1. Fr2Rb5O2Br3 [I4/mmm]: r²SCAN+rVV10 volume per atom 35.6 A^3/atom
2. AgSn2 [I4/mmm]: r2SCAN free-carrier plasma frequency 7.83 eV, rms electron group velocity at EF 11.9 ×10⁵ m/s, ρ·λ 10.4 ×10⁻¹⁶ Ω m², minimum plasma energy ħω_p 6.29 eV, max. plasma freq. 8.50 eV, resistivity–mean free path product along the best axis 9.12 ×10⁻¹⁶ Ω m²
3. CaSc3Pd4 [R-3m]: r2SCAN average QTAIM charge of Ca 1.32 e, average QTAIM charge of Sc 1.58 e, average QTAIM charge of Pd -1.52 e
4. Ti8VBi2 [C2/m]: r2SCAN density of states at the Fermi level with spin-orbit coupling 0.62 per eV per atom
5. Sc4NiIr3 [I4/mmm]: r2SCAN average QTAIM charge of Sc 1.60 e, average QTAIM charge of Ni -0.91 e, average QTAIM charge of Ir -1.83 e
6. cesium tetrabromocuprate [P4/mmm]: r²SCAN+rVV10 net magnetic moment μ 0.00 μB per atom
7. Y2GaGe [P21/m]: r2SCAN number of electrons in occupied 4s states per Ge atom 1.3, Ge 4s-band center vs. EF (occupied states) -8.68 eV, number of electrons in occupied 4p states per Ge atom 3.0, Ge 4p-band center vs. EF (occupied states) -2.57 eV
8. La6InSe5 [C2/m]: r²SCAN+rVV10 reflectance trough wavelength 420 nm, reflectivity at the dip 19 %
9. La2Ni3InGe4 [P-4m2]: r2SCAN average QTAIM charge of La 1.51 e, average QTAIM charge of Ni -0.42 e, average QTAIM charge of In 0.24 e, average QTAIM charge of Ge -0.50 e
10. Sr4Mg3Rh2 [C2/m]: r2SCAN (remark: metallic, and in good metals electrons carry most of the heat) K/G 1.95, compressional wave velocity 3.46 km/s, transverse sound velocity 1.91 km/s, Debye sound velocity vD 2.13 km/s, θ_Debye 203 K, minimum lattice thermal conductivity 0.41 W/mK
11. Gd2SnI2 [P-3m1]: HSE06 calculated energy band gap 0.22 eV
12. Ga2SeS2 [Cc]: r2SCAN K/G 1.45, compressional wave velocity 4.09 km/s, transverse sound velocity 2.45 km/s, Debye sound velocity vD 2.71 km/s, θ_Debye 282 K, minimum lattice thermal conductivity 0.61 W/mK
13. LiPuO3 [Pnma]: r²SCAN+U lithium electric field gradient (Vzz) 0.23 ×10²¹ V/m², asymmetry parameter η of the Li EFG tensor 0.63, unsigned quadrupole coupling constant (QCC) of Li 0.219 MHz, maximum lithium nuclear quadrupole resonance (NQR) frequency 0.116 MHz
14. Mn3TiS6 [R3]: r2SCAN second-order elastic constant C11 132 GPa, second-order elastic constant C12 64.9 GPa, second-order elastic constant C13 59.8 GPa, second-order elastic constant C33 129 GPa, second-order elastic constant C44 31.5 GPa, second-order elastic constant C14 -2.9 GPa
15. Ca2YIn2 [Pnma]: r2SCAN ρλ product along the least favorable axis 61.6 ×10⁻¹⁶ Ω m²
16. Ba2Au3Sn [Pmm2]: r2SCAN interband contribution to ε2 at 3 eV 4.9, interband contribution to ε2 at 5 eV 6.6
17. TiVGeC [P63mc]: r2SCAN second-order elastic constant C11 293 GPa, second-order elastic constant C12 99.8 GPa, second-order elastic constant C13 126 GPa, second-order elastic constant C33 315 GPa, second-order elastic constant C44 147 GPa
18. CuGa5 [I4/mcm]: r2SCAN reflectance at 450 nm 84 %, reflectance at 550 nm 84 %, reflectance at 633 nm 83 %, reflectance at 650 nm 83 %
19. Ti2CoNiIr2Al2 [P-4m2]: r2SCAN asymmetry parameter η of the Al EFG tensor 0.67, unsigned quadrupole coupling constant (QCC) of Al 0.360 MHz, maximum aluminum nuclear quadrupole resonance (NQR) frequency 0.101 MHz
20. BaNi6B4 [P-3m1]: r2SCAN Re εr at 633 nm wavelength 0.81, imaginary part of the dielectric function at 633 nm 14
21. Ba7Fe5Ge2O20 [R-3m]: r²SCAN+U volume per atom 13.9 A^3/atom
22. ScNbSi2O8 [I-4m2]: r²SCAN + SOC valence-band spin-splitting energy 0.00 meV, energy separation of the spin-split conduction bands 5 meV, linear spin-splitting coefficient of the conduction band 0.05 eV Å
23. NbSeO5 [P1]: r²SCAN + SOC valence-band spin-splitting energy 3 meV, energy separation of the spin-split conduction bands 14 meV, linear spin-splitting coefficient of the conduction band 0.11 eV Å
24. La8PdZn2 [C2/m]: r2SCAN volume per atom 30.8 A^3/atom
25. Pd3Cu2Au7 [Fmmm]: r2SCAN volume per atom 15.9 A^3/atom
26. Ni5IrTe12 [C2/m]: r²SCAN+rVV10 ρλ product along the least favorable axis 39.6 ×10⁻¹⁶ Ω m²
27. Ca2MnPd4As3 [P-4m2]: r2SCAN number of electrons in occupied 4p states per As atom 4.0, As 4p-band center vs. EF (occupied states) -3.76 eV
28. ScPd5Al4 [P4/mmm]: r2SCAN second-order elastic constant C11 180 GPa, second-order elastic constant C12 138 GPa, second-order elastic constant C13 148 GPa, second-order elastic constant C33 196 GPa, second-order elastic constant C44 79.0 GPa, second-order elastic constant C66 79.5 GPa
29. Zr3Ir2PdZn2Al [Amm2]: r2SCAN absorption cross section per unit volume of a small sphere in water from 400 to 700 nm 14 μm²/μm³, absorption cross section per unit volume of a small sphere in water from 700 to 1350 nm 5.9 μm²/μm³
30. La14ScSn [P4/mmm]: r2SCAN number of electrons in occupied 5s states per Sn atom 1.4, Sn 5s-band center vs. EF (occupied states) -7.02 eV, number of electrons in occupied 5p states per Sn atom 2.8, Sn 5p-band center vs. EF (occupied states) -1.82 eV
31. Ca3CuAl3Si2 [P-62m]: r2SCAN number of electrons in occupied 3d states per Cu atom 9.7, Cu 3d-band center vs. EF (occupied states) -3.51 eV, number of electrons in occupied 3p states per Al atom 2.5, Al 3p-band center vs. EF (occupied states) -3.14 eV, number of electrons in occupied 3p states per Si atom 3.6, Si 3p-band center vs. EF (occupied states) -2.40 eV
32. ScZrMnCo3 [R3m]: r2SCAN second-order elastic constant C11 233 GPa, second-order elastic constant C12 101 GPa, second-order elastic constant C13 79.6 GPa, second-order elastic constant C33 205 GPa, second-order elastic constant C44 44.9 GPa, second-order elastic constant C14 23.0 GPa